CuAl2 in No. 140, unsupported 1.12-nm-thick nanosheet with (101) faces, made, 18-atomic-layer slab, both surfaces Al-terminated, unrelaxed spacing of 0.34 Å to the subsurface Cu layer, ordered O adlayer (4.3 atoms/nm²) on the top surface, T = 300 K, transport along [010] by DFT (r2SCAN) (remark: not checked against measurements; for the clean film: partly reconstructed from the ideal cut) -> ballistic conductance normalized to the clean-film value in the same crystallographic direction 0.864
TiSi2 in No. 70, unsupported 1.24-nm-thick nanosheet with (111) faces, made, shortest axis a, longest axis c, slab of 20 atomic planes terminated by Si on both sides, cut 0.28 Å above the next Si plane, top face carrying an ordered F layer at 4.4 atoms nm⁻², at 300 K with current in the [10-1] direction by DFT (r2SCAN) (remark: not checked against measurements; for the clean film: partly reconstructed from the ideal cut) -> ballistic conductance normalized to the clean-film value in the same crystallographic direction 0.963
TaP in No. 109, unsupported 0.57-nm-thick nanosheet with (001) faces, made, 4 atomic layers thick, inequivalent surfaces, Ta-terminated top covered by an ordered nitrogen overlayer at 9 atoms nm⁻², T = 300 K, current ∥ the more conductive in-plane ⟨100⟩ axis by PBEsol on rescaled r2SCAN geometries (remark: not checked against measurements; for the clean film: functionals differ widely on its moments) -> ballistic conductance normalized to the clean-film value in the same crystallographic direction 1.33